Task: estimate the HSE06 result for the point defect As_Ge in beta-molybdenum digermanide (1 in 18).
Answer: energy of substitution 0.28 eV

Task: estimate the TM result for Sb substituting for Te (next to 2 Ti and 1 Zr) in ZrTiSe3Te in Pm (1 in 4) (remark: doubtful: it includes the strain energy of another functional's geometry).
Answer: energy of substitution 1.13 eV

Task: estimate the AM05 result for Ag substituting for Au (3-fold site) in Sr3Au4Al2 in C2/m (1 in 12) (remark: doubtful: it includes the strain energy of another functional's geometry).
Answer: energy of substitution 0.90 eV

Q: What does optPBE-vdW give for the point defect Fe_Rh (10-fold site) in YRh₄Ga₆ in P-6m2 (1 in 12) (remark: doubtful: it includes the strain energy of another functional's geometry)?
A: The energy of substitution is 1.55 eV.

Q: What does SCAN+rVV10 give for the point defect Rb_Cs (14-fold site) in Cs₃PtH₅ in P4/mbm (1 in 12)?
A: The energy of substitution is 0.22 eV.

Task: estimate the PET-OMat-S (machine-learned potential) result for the point defect Zn_Pd (site 5 of 5) in MnPd₁₂Au₃ in P4/mmm (1 in 24).
Answer: energy of substitution -1.20 eV

Task: estimate the PBEsol result for the point defect Lu_Y (site 2 of 2) in Y₃GeTe₂ in C2/m (1 in 18).
Answer: energy of substitution 0.40 eV

Task: estimate the r2SCAN result for the point defect Co_Ru in SrRuIr₂Ga₄ in R-3m (1 in 4).
Answer: energy of substitution 0.36 eV

Q: What does PBEsol give for the point defect Bi_Zr in Zr₃O in R-3c (1 in 24)?
A: The energy of substitution is 1.08 eV.

Task: estimate the PET-OMAD-S (machine-learned potential) result for the point defect Cl_C in MgSc₂CSb in P2/m (1 in 6).
Answer: energy of substitution 0.58 eV

Q: What does r2SCAN give for Pb substituting for Ti in Ti2VO5 in C2/c (1 in 8)?
A: The energy of substitution is 6.02 eV.

Task: estimate the HSE06 result for the point defect Pb_Mo (next to 4 Nb and 4 Ta) in ordered Ta₀.₂₅Nb₀.₇₅Mo in Pmmm (1 in 16) (remark: doubtful: it includes the strain energy of another functional's geometry).
Answer: energy of substitution 1.32 eV

Q: What does PBEsol give for the point defect Mn_Fe in cubic BaFeO₃ in Pm-3m (1 in 7)?
A: The energy of substitution is -1.09 eV.

Q: What does r2SCAN give for the point defect B_Ge (4-fold site) in germanium(IV) nitride (Ge₃N₄) in I4₁/amd (1 in 12)?
A: The energy of substitution is 2.24 eV.

Task: estimate the r2SCAN result for the point defect Zn_In (site 2 of 2) in In₃BiTe₄ in Pmmn (1 in 12).
Answer: energy of substitution 0.40 eV

Task: estimate the HSE06 result for the point defect I_Te (next to 4 Hg) in CdHgSeTe in P-4m2 (1 in 8).
Answer: energy of substitution 0.45 eV

Task: estimate the r2SCAN-L result for the point defect Co_Bi in trirutile MgBi₂O₆ (1 in 8) (remark: doubtful: it includes the strain energy of another functional's geometry).
Answer: energy of substitution 1.71 eV

Task: estimate the PBEsol result for the point defect Ga_Si in Pu₃Si₂ in P4/mbm (1 in 12).
Answer: energy of substitution 0.65 eV

Task: estimate the PET-OMAD-S (machine-learned potential) result for the point defect Mo_Ta in Ta₃Al₂C in P4₁32 (1 in 12).
Answer: energy of substitution 0.48 eV

Q: What does HSE06 give for the point defect Pt_Sc (site 1 of 2) in scandium sesquisulfide (Sc₂S₃) in Fddd (1 in 16)?
A: The energy of substitution is 5.58 eV.

Task: estimate the PBEsol result for the point defect Nb_Fe (8-fold site) in eta-Fe₅Si₃ (1 in 20).
Answer: energy of substitution 1.89 eV

Task: estimate the PBEsol result for the point defect N_S in Cs₂WSBr₅ in I4mm (1 in 4).
Answer: energy of substitution 0.44 eV

Task: estimate the LDA result for the point defect Co_Si (site 5 of 13) in ordered Sn₀.₁₈₇₅Si₀.₈₁₂₅ in Cm (1 in 26) (remark: doubtful: it includes the strain energy of another functional's geometry).
Answer: energy of substitution 1.06 eV

Task: estimate the r2SCAN result for the point defect Pb_Sn in MgAg₂SnSe₄ in I-4 (1 in 4).
Answer: energy of substitution 0.74 eV

Task: estimate the PBEsol result for the point defect Si_B in Li₂AlBS₄ in I-4 (1 in 8).
Answer: energy of substitution 1.27 eV

Task: estimate the HSE06 result for W substituting for Ir in B2 IrAl in Pm-3m (1 in 16) (remark: doubtful: a missing or small moment may come from starting with too little spin, or none).
Answer: energy of substitution 2.90 eV

Task: estimate the PBEsol result for Ag substituting for Pt in Pt2Cu5Ge in Pbam (1 in 8).
Answer: energy of substitution 1.15 eV

Q: What does optB88-vdW give for the point defect Zn_Hg in Pd₅HgP in P4/mmm (1 in 4) (remark: doubtful: it includes the strain energy of another functional's geometry)?
A: The energy of substitution is -0.74 eV.

Task: estimate the r2SCAN result for the point defect Cd_Sb in Ca₄InSb in P4/mmm (1 in 4).
Answer: energy of substitution 3.22 eV

Task: estimate the PBEsol result for Li substituting for Hg (site 2 of 3) in Hg3Zn2Se5 in Cm (1 in 9) (remark: doubtful).
Answer: energy of substitution -1.09 eV

Q: What does LDA give for the point defect Ga_Pb in lead(IV) oxide (PbO₂) in Pnma (1 in 8) (remark: doubtful: it includes the strain energy of another functional's geometry)?
A: The energy of substitution is 0.21 eV.

Task: estimate the GAM result for the point defect In_Cu in stannite Cu₂ZnSiTe₄ in I-42m (1 in 8) (remark: doubtful).
Answer: energy of substitution 1.22 eV